Calculated properties

- monoclinic Cs₅IO₆ in C2/m: r2SCAN mean Bader charge (Cs) 0.83 e, mean Bader charge (I) 3.52 e, mean Bader charge (O) -1.28 e
- orthorhombic CrMn₅Co₆ in Immm: r2SCAN mean Bader charge (Cr) 0.64 e, mean Bader charge (Mn) 0.45 e, mean Bader charge (Co) -0.48 e
- orthorhombic YRh₂Pd₃ in Cmmm: r2SCAN mean Bader charge (Y) 1.89 e, mean Bader charge (Rh) -0.31 e, mean Bader charge (Pd) -0.42 e
- CaYCo in C2/m: r2SCAN mean Bader charge (Ca) 1.11 e, mean Bader charge (Y) 0.64 e, mean Bader charge (Co) -1.75 e
- monoclinic Na₃Mg₂RhO₆ in C2/m: r2SCAN mean Bader charge (Na) 0.86 e, mean Bader charge (Mg) 1.74 e, mean Bader charge (Rh) 1.76 e, mean Bader charge (O) -1.31 e
- Li2AuNpO6 in C2/m: r2SCAN mean Bader charge (Li) 0.91 e, mean Bader charge (Au) 1.24 e, mean Bader charge (Np) 2.96 e, mean Bader charge (O) -1.00 e
- MnPtZn2 in I4/mmm: r2SCAN mean Bader charge (Mn) 0.80 e, mean Bader charge (Pt) -1.30 e, mean Bader charge (Zn) 0.25 e
- TlScPuBr6 in P-31c: r²SCAN+U mean Bader charge (Tl) 0.74 e, mean Bader charge (Sc) 1.87 e, mean Bader charge (Pu) 1.63 e, mean Bader charge (Br) -0.71 e
- trigonal BaMgZn₂Ge₂ in P3̄m1: r2SCAN mean Bader charge (Ba) 1.22 e, mean Bader charge (Mg) 1.60 e, mean Bader charge (Zn) -0.20 e, mean Bader charge (Ge) -1.21 e
- orthorhombic MgNiSnO₄ in Imma: r²SCAN+U mean Bader charge (Mg) 1.75 e, mean Bader charge (Ni) 1.31 e, mean Bader charge (Sn) 2.53 e, mean Bader charge (O) -1.40 e
- orthorhombic Nb₅Rh₆Cu in Immm: r2SCAN mean Bader charge (Nb) 1.13 e, mean Bader charge (Rh) -0.94 e, mean Bader charge (Cu) -0.02 e
- orthorhombic V₁₂AlSn₃ in Pmmm: r2SCAN mean Bader charge (V) 0.35 e, mean Bader charge (Al) -0.37 e, mean Bader charge (Sn) -1.28 e
- rhombohedral Na₆SeO₆ in R3̄: r2SCAN mean Bader charge (Na) 0.85 e, mean Bader charge (Se) 2.70 e, mean Bader charge (O) -1.30 e
- hexagonal SmPtP in P6̄m2: r2SCAN mean Bader charge (Sm) 1.75 e, mean Bader charge (Pt) -1.06 e, mean Bader charge (P) -0.69 e
- tetragonal ScTiCo in P4/nmm: r2SCAN mean Bader charge (Sc) 1.39 e, mean Bader charge (Ti) 0.99 e, mean Bader charge (Co) -2.37 e
- monoclinic Ba₂LaPuO₆ in P2₁/c: r²SCAN+U mean Bader charge (Ba) 1.57 e, mean Bader charge (La) 2.11 e, mean Bader charge (Pu) 2.57 e, mean Bader charge (O) -1.30 e